Simulation summary

[HSE06] ZrP2O6F2, H on the F site in a sheet, substituted fraction x = 1/6 (remark: doubtful): ionization energy = 8.69 eV
[N12-SX] (11-20) NiPt2Ti3Ge3 surface [P3m1], film thickness 8.2 Å: ionization energy = 4.16 eV
[r2SCAN+D3(BJ)] Bi4Sb2Se4Te5 [Cm], two-dimensional crystal, 2 ML (remark: doubtful): ionization energy = 5.24 eV
[PBEsol] (11-20) CuCs5Sb2 surface [R-3m], film thickness 12.7 Å: ionization energy = 2.09 eV
[HSE06] (100) VCs2F4 surface [I4/mmm], film thickness 10.6 Å (remark: not the ground state): ionization energy = 2.56 eV
[r2SCAN] (001) BeLiN surface [P21/c], film thickness 4.7 Å: ionization energy = 5.03 eV
[PBEsol] CdRb2F2Cl2, slab cut parallel to the (100) plane, thickness t ≈ 9 Å (ordered-cell indices), Zn substitution at the outermost Cd sites: ionization energy = 6.01 eV
[LDA] (010) GaZnCuSe3 surface [Cm], film thickness 7.9 Å: ionization energy = 5.44 eV
[PBEsol] K2AgVS4 [Fddd], (010) surface, 16.1 Å film: ionization energy = 4.82 eV
[WC] Ag2HgSiS3Se [Cm], (010) surface, 7.9 Å film: ionization energy = 5.91 eV
[HSE12] TeSe2, neutral Se vacancy in a sheet, 36-atom supercell (remark: doubtful: the cells may differ in a second way, such as a distortion that only some of them made, so their differences needn't come from the stated change): ionization energy = 5.89 eV
[PBEsol] (10-10) Na6OTe2 surface [P-3m1], film thickness 17.6 Å: ionization energy = 4.46 eV
[PBEsol] (010) WLiNa3O5 surface [P-1], film thickness 11.4 Å: ionization energy = 4.42 eV
[TASK] (001) FeSeS surface [P213], film thickness 8.3 Å: ionization energy = 4.81 eV
[r2SCAN+D3(BJ)] BiSe2 [C2/m], two-dimensional crystal, 2 ML (remark: doubtful): ionization energy = 5.04 eV
[PBEsol] (010) ZnFrI3 surface [Cmc21], film thickness 14.7 Å: ionization energy = 5.86 eV
[HISS] (11-20) Zn4CdSe2Te3 surface [R3m], film thickness 6.3 Å: ionization energy = 6.21 eV
[PBEsol] (001) SnTiS4 surface [P21/c], film thickness 12.2 Å: ionization energy = 5.39 eV
[r2SCAN] (100) FeLaBaO4 surface [I4mm], film thickness 3.8 Å: ionization energy = 4.28 eV
[r2SCAN] (010) TaLi3O4 surface [C2/m], film thickness 4.6 Å: ionization energy = 5.98 eV
[optB88-vdW] CsHgFCl2 [P21/m], (010) surface, 4.5 Å film (remark: doubtful: the cells may differ in a second way, such as a distortion that only some of them made, so their differences needn't come from the stated change): ionization energy = 6.59 eV
[HISS] (110) K4RbF5 surface [C2/m], film thickness 10.8 Å: ionization energy = 7.56 eV
[PBEsol] (001) RuCs4O4 surface [I4/m], film thickness 11.8 Å (remark: not the ground state): ionization energy = 1.96 eV
[PBEsol] (010) Ta2SrO6 surface [C2/m], film thickness 5.8 Å: ionization energy = 6.78 eV
[PBEsol] vacancy-ordered double perovskite Cs2SnBr6 [Fm-3m], (111) surface, 18.7 Å film: ionization energy = 6.24 eV
[LDA] RbCdGeAs2 [P-1], (110) surface, 12.5 Å film: ionization energy = 3.93 eV
[optB86b-vdW] (11-20) BiInSe2 surface [R3m], film thickness 8.4 Å: ionization energy = 4.83 eV
[r2SCAN+rVV10+SOC] PbCa2Br6 [C2/m], two-dimensional crystal, 1-layer: ionization energy = 7.30 eV
[LDA] Zr2Se3Te [Cc], two-dimensional crystal, 2 ML: ionization energy = 5.41 eV
[BEEF-vdW] (010) Ga4InSb5 surface [Imm2], film thickness 10.9 Å: ionization energy = 4.63 eV
[LDA] (100) Si3C2Ge surface [Pmn21], film thickness 9.3 Å: ionization energy = 5.02 eV
[HSE12s] InSiS3 [P-31m], two-dimensional crystal, 1-layer: ionization energy = 6.99 eV